Simulation summary

Q: What does PBEsol give for TaMoC2 in P-6m2?
A: The single-crystal elastic constant C13 is 163.9 GPa, the single-crystal elastic constant C33 is 829.3 GPa, the single-crystal elastic constant C44 is 171.5 GPa, the Voigt-Reuss-Hill Poisson ratio ν_VRH is 0.262, the aggregate compressional wave velocity V_P is 7.150 km/s and the transverse wave speed c_T in a polycrystalline solid is 4.059 km/s.

Q: What does PBEsol give for GaAlPSb in R3m?
A: The single-crystal elastic constant C13 is 33.37 GPa, the single-crystal elastic constant C33 is 134.1 GPa and the single-crystal elastic constant C44 is 31.81 GPa.

Task: estimate the PBE result for ScAlO3 (scandium aluminate) in R-3.
Answer: single-crystal elastic constant C13 112.6 GPa, single-crystal elastic constant C33 317.7 GPa, single-crystal elastic constant C44 101.0 GPa, Voigt-Reuss-Hill Poisson ratio ν_VRH 0.290, aggregate compressional wave velocity V_P 9.185 km/s and transverse wave speed c_T in a polycrystalline solid 4.995 km/s
In experiments on ScAlO3 (Pnma), the longitudinal speed of sound is 9.25 km/s (polycrystal, bulk density 4.15 g/cm3). In experiments on ScAlO3 (perovskite, Pnma), the transverse speed of sound is 5.72 km/s (isotropic aggregate value).

Q: What does PBE+D3(BJ) give for LaBiO2I2 in P4mm?
A: The single-crystal elastic constant C13 is 17.14 GPa, the single-crystal elastic constant C33 is 27.05 GPa, the single-crystal elastic constant C44 is 14.00 GPa and the Voigt-Reuss-Hill Poisson ratio ν_VRH is 0.238.

Q: What does PBE give for CdHgZn2S4 in P3m1?
A: The single-crystal elastic constant C13 is 39.84 GPa, the single-crystal elastic constant C33 is 113.7 GPa, the single-crystal elastic constant C44 is 18.87 GPa, the Voigt-Reuss-Hill Poisson ratio ν_VRH is 0.334, the aggregate compressional wave velocity V_P is 4.145 km/s and the transverse wave speed c_T in a polycrystalline solid is 2.071 km/s.

Task: estimate the LDA result for Cd2Zn3S3Se2 in R3m.
Answer: single-crystal elastic constant C13 48.29 GPa, single-crystal elastic constant C33 128.7 GPa, single-crystal elastic constant C44 20.84 GPa, Voigt-Reuss-Hill Poisson ratio ν_VRH 0.344, aggregate compressional wave velocity V_P 4.535 km/s and transverse wave speed c_T in a polycrystalline solid 2.210 km/s

Q: What does PBEsol give for GaVC2 in P63mc?
A: The single-crystal elastic constant C13 is 104.6 GPa, the single-crystal elastic constant C33 is 298.8 GPa, the single-crystal elastic constant C44 is 36.83 GPa, the Voigt-Reuss-Hill Poisson ratio ν_VRH is 0.354, the aggregate compressional wave velocity V_P is 7.089 km/s and the transverse wave speed c_T in a polycrystalline solid is 3.372 km/s.

Q: What does PBEsol give for ordered Mg0.2Cd0.8Se in I-4m2?
A: The single-crystal elastic constant C13 is 45.50 GPa, the single-crystal elastic constant C33 is 61.45 GPa and the single-crystal elastic constant C44 is 22.23 GPa.

Q: What does PBE give for GdRuPdSi2 in I-4m2?
A: The single-crystal elastic constant C13 is 90.55 GPa, the single-crystal elastic constant C33 is 238.9 GPa, the single-crystal elastic constant C44 is 86.33 GPa and the highest spin moment of any atom is 6.981 μ_B.

Q: What does PBEsol give for AlVC2 in P63mc?
A: The single-crystal elastic constant C13 is 115.4 GPa, the single-crystal elastic constant C33 is 178.2 GPa and the single-crystal elastic constant C44 is 65.84 GPa.

Q: What does PBE give for CsTlClBr in P4mm?
A: The single-crystal elastic constant C13 is 4.31 GPa, the single-crystal elastic constant C33 is 17.25 GPa and the single-crystal elastic constant C44 is 2.08 GPa.

Q: What does PBEsol give for HfMoN2 in P-6m2?
A: The single-crystal elastic constant C13 is 175.8 GPa, the single-crystal elastic constant C33 is 655.8 GPa, the single-crystal elastic constant C44 is 192.5 GPa, the Voigt-Reuss-Hill Poisson ratio ν_VRH is 0.242, the aggregate compressional wave velocity V_P is 6.991 km/s and the transverse wave speed c_T in a polycrystalline solid is 4.078 km/s.